We ran r²SCAN on Ni12Y2Ge7 in P-6 and found that its net magnetic moment μ is 0.00 Bohr magnetons per atom.

We ran r²SCAN on In3Ca in Pm-3m (NM calculation) and found that its density is 6.22 g cm⁻³, its cohesive energy is 2.74 eV/atom and its electronic density of states at the Fermi level N(E_F) is 0.405 per eV per atom.

We ran r2SCAN+rVV10 on a (211) slab of SnPd2Tm in Fm-3m and found that its surface formation energy is 1.57 J m⁻².

When Ru2YSi2 in I4/mmm (NM calculation) is calculated with r²SCAN, the net magnetic moment μ is 0.00 Bohr magnetons per atom.

Experiment gives CuBr (F-43m) a band gap of 3.08 eV (direct) and a band gap of 2.94 eV (cubic, 293 K). When gamma-CuBr is calculated with HSE06, the calculated smallest valence-to-conduction band separation at the same k-point is 2.22 eV and the calculated band gap with SOC is 2.16 eV.

When SrRbBr3 in Imma is calculated with r2SCAN+rVV10, the density is 3.54 g cm⁻³, the energy relative to competing phases is 45 meV per atom and the cohesive energy is 3.67 eV/atom.

When cubic K3Sb is calculated with r2SCAN, harmonic, the lowest Γ-point optical phonon frequency (r2SCAN, negative if imaginary) is 62 cm-1, the maximum Γ-point phonon frequency ω_max (r²SCAN, no non-analytic term correction) is 118 cm-1, the lowest wavenumber of the cell-doubling phonons calculated with r2SCAN (negative if imaginary) is -16 cm-1, the r2SCAN most negative phonon frequency (0 if no imaginary modes) is -16 cm-1 and the highest r2SCAN phonon frequency is 142 cm-1.

We ran the RPA on formation and cohesion (on r2SCAN's orbitals) on VCaO2 in R-3m (remark: from bcc V and O2 molecules) and found that its ACFDT-RPA formation energy is -2.586 eV/atom.

When the (100) surface of CePd2Al2 in P4/nmm is calculated with r²SCAN, the surface formation energy is 1.31 J m⁻².

We ran r²SCAN on the (110) surface of Al2Se3 in Cc (remark: may be polar) and found that its surface formation energy is 0.52 J m⁻².

We ran r2SCAN+U+rVV10 on SnTi3O8 in P2 and found that its shear modulus of elasticity is 96 GPa and its modulus of elasticity in tension is 251 GPa.

When Ga2AlAsSe2S in Cm is calculated with r2SCAN+rVV10, the atomic volume is 23.3 Å3/atom.

We ran r2SCAN+rVV10 on a (201) slab of SnCa2Se4 in Cmmm and found that its valence band maximum below the vacuum level is 5.35 eV.

When AsTeSe2 in P1 is calculated with optB86b-vdW, the net magnetic moment μ is 0.00 Bohr magnetons per atom.

We ran r2SCAN+rVV10 on AuLa4Te3 in Cmmm and found that its ΔE_f is -1.58 eV/atom.

We ran r2SCAN+rVV10 on Ga2AgAsSe2 in I-4m2 and found that its density is 5.57 g cm⁻³, its energy relative to competing phases is 24 meV per atom and its cohesive energy is 3.42 eV/atom.

Experiment gives LiCl (rock salt, Fm-3m) a band gap of 9.4 eV (mostly low-temperature values). When LiCl in P6_3mc is calculated with HSE06, the calculated E_g is 7.41 eV.

When lanthanum orthoferrite (FeLaO3) is calculated with UppASD on a fit to orders in HSE06, the T_N used for spin dynamics is 779 K, the maximum spin-wave frequency at 300 K is 17.8 THz and the linewidth of the highest-frequency magnons at 300 K is 1.3 THz.

We ran G0W0 with the Bethe-Salpeter equation (from r2SCAN) on SrBaSi4O4N4 in P1 and found that its calculated G0W0+BSE optical gap is 6.13 eV, its lowest zero-momentum exciton energy E_X (G0W0/BSE) is 6.13 eV and its calculated exciton binding energy E_b accounted for in the optical band gap is 0.52 eV.

We ran derived from HSE06 under pressure (with r2SCAN+rVV10's cells and pressures) on ScHo3O6 in Ia-3 (remark: 4f levels left out) and found that its abs(∂E_g/∂ln V) (HSE06) is 2.75 eV.

When SnPbPt3Se2 in R-3m (NM calculation) is calculated with r2SCAN+rVV10, the shear modulus of elasticity is 10.7 GPa and the modulus of elasticity in tension is 30.4 GPa.

When a (111) slab of Cu5O10As2 in P-1 is calculated with r²SCAN, the surface formation energy is 0.57 J m⁻².

We ran r²SCAN on a (010) slab of Co5CaP3 in Cmcm and found that its surface formation energy is 1.83 J m⁻².

When a (0001) slab of CuCaSb in P6_3/mmc is calculated with r2SCAN+rVV10, the work function φ is 1.60 eV.

We ran r²SCAN on Ti4MoC4 in I4/m and found that its shear modulus of elasticity is 154 GPa and its modulus of elasticity in tension is 379 GPa.

Experimentally, Mn3Sn (P63/mmc) has a band gap of 0 eV (a metal, no gap). When Mn3Sn in Fm-3m (double counting: fixed, bands: r2scan, kelvin: 600) is calculated with r2SCAN+DMFT at 600 K with a fixed double counting, paramagnetic, the energy gap from paramagnetic DMFT is 0.0 eV, the maximum persistent local magnetic moment along one axis in the paramagnetic state (DMFT) is 3.54 μB and the maximum instantaneous local moment along a single axis (DMFT) is 3.69 μB.

When Ti4SrBa3O12 in I4mm is calculated with r²SCAN, the ΔE_f is -3.41 eV/atom.

We ran r²SCAN on MoBaTeO5F2 in P2_1/c and found that its ΔE_f is -2.43 eV/atom.

When VAl2O5 in Cmcm is calculated with PBEsol+DMFT at 600 K, the magnetic-ion character at the poorer band edge in DMFT, set to 0 if gapless or if a wide band determines the gap is 82 %.

We ran the RPA on the bulk modulus (on r2SCAN's orbitals) on InAu2Sc in Fm-3m and found that its bulk modulus in the random-phase approximation is 114.7 GPa.

We ran r2SCAN+rVV10 on a (01-13) slab of Cd3Se2S in P3m1 and found that its surface formation energy is 0.56 J m⁻².

When a (20-21) slab of Pt2Si3 in P6_3/mmc is calculated with PBEsol, the surface formation energy is 1.31 J m⁻².